Calculated properties

rhombohedral Mo₃W₃Si₂ (No. 155), 1 + 1 superlattice by r2SCAN+D3(BJ)-ATM+SOC => formation energy per atom -0.20 eV atom⁻¹